First-principles data

r2SCAN+rVV10 run on Co₂Ge₂Lu (I4/mmm), (100) face, 5.8 Å slab finished: density of states within about 0.2 eV of the Fermi level = 0.748 states/eV per atom